Simulation summary

Q: What does PBEsol+DMFT give for Ni replacing Co (Ni(Co)) in Y2CoAg intermetallic (space group P4/mmm) (1/8 substitution)?
A: The largest lasting moment of a d shell in the paramagnet is 0.495 μB and the largest instantaneous moment of a d shell is 1.494 μB.

Task: estimate the rMS-RPBEl result for Fe6Pt3PdNi2 intermetallic (space group P4/mmm).
Answer: density of states within about 0.4 eV of the Fermi level 0.667 states/eV per atom, spin polarisation near the Fermi level -48.39 % and largest spin moment on one atom 3.018 μB